Calculated properties

PBEsol predicts that C1 Ge1 Si2 (space group P3m1, trigonal) (under 4 GPa) has a density of states within about 0.2 eV of the Fermi level of 0.266 states/eV per atom and a mean Fermi velocity of 6.240 10⁵ m/s.
PBE gives CsLiCuF4 (space group P4/mmm) a density of 3.968 g/cm³, a mean distance to the nearest neighbour of 2.180 Å, a lattice constant a of 4.089 Å, a lattice constant c of 6.993 Å and a mean distance from the Cu site to its 6 nearest neighbours of 2.013 Å.
PBE+U gives Ag2 Gd2 Ge3 (space group P2<sub>1</sub>/m, monoclinic) a formation energy of -0.52 eV/atom.
PET-MAD-S 1.6 (machine-learned potential) gives Ba2 Cl3 Hf2 N3 (space group P-4m2, tetragonal) (remark: without LO-TO splitting) a highest zone-center phonon frequency of 889 cm-1.
HSE06@PBE gives Cd1 Hg1 Te3 Zn1 (space group Imm2, orthorhombic) a calculated band gap of 1.07 eV.
GLLB-SC gives Zn4SSe2Te (space group Pmm2) (+2% uniaxial strain along [100], other dimensions held) a calculated band gap of 1.86 eV.
PBEsol gives Au1 Cu1 Sn2 (space group P3m1, trigonal) ([0001] axis strained uniaxially by +2%) a volume of 20.5 Å³/atom.
PBEsol predicts that Ag2 P1 S4 Y1 (space group C2/m, monoclinic) has a calculated band gap of 0.00 eV.
LDA predicts that In1 N6 Sc5 (space group C2/m, monoclinic) (+3% (001) biaxial strain) has a hole mass (harmonic mean over directions) of 0.551 m_e.
r2SCAN gives Ge2 Hf1 Si2 Ti3 (space group Pm, monoclinic) (-0.75% (001) biaxial strain) a longest distance from Ge to its first shell of neighbours of 2.989 Å and a strain normal to the (001) plane of 0.671 %.
PBEsol gives Mo2 Ta2 W1 (space group Fmmm, orthorhombic) (+3% (001) biaxial strain) a lattice constant a of 3.270 Å, a lattice constant b of 4.703 Å, a lattice constant c of 21.81 Å, a density of 14.61 g/cm³, a mean distance to the nearest neighbour of 2.693 Å and a shortest distance from W to its first shell of neighbours of 2.669 Å.
SCAN gives Ni2Ge (space group Pnma) (remark: doubtful: it includes the strain energy of another functional's geometry) a formation energy of -0.31 eV/atom. In the lab, Ni2Ge (Pnma) shows a formation enthalpy of -26.3 kcal/mol (298 K).
PBE+D3(BJ) predicts that O1 Sb2 Se2 (space group P4/nmm, tetragonal) (-3% strain along the [100] axis, no transverse cell relaxation) has an energy relative to the unstrained cell of 8.852 meV/atom and a uniaxial stress, positive in tension of -4.348 GPa.
PBEsol gives Mg2 S1 Te1 (space group P4/mmm, tetragonal) (under 4 GPa) (remark: doubtful) a hole mass (harmonic mean over directions) of 0.353 m_e.
PBEsol predicts that Li1 Nb1 S3 (space group R-3, rhombohedral) ([1-100] axis strained uniaxially by +0.75%) has a calculated smallest direct gap of 1.082 eV.
PBEsol gives C1 Cs1 N1 S1 (space group Pnma, orthorhombic) (+0.5% (001) biaxial strain) a longest distance from Cs to its first shell of neighbours of 3.364 Å and a strain normal to the (001) plane of -0.280 %.